| Compound | Space group | Case | Method | Result |
|---|---|---|---|---|
| RhAuSn2 | P-3m1, trigonal | - | PET-OMAD-S (machine-learned potential) | bulk modulus B0 111 GPa |
| Hf2Nb2CN3(110) surface | P2/m, monoclinic | 13.3-Å-thick slab | HSE06 | electronic density of states near the Fermi level (within about 0.2 eV) 0.268 states/eV per atom |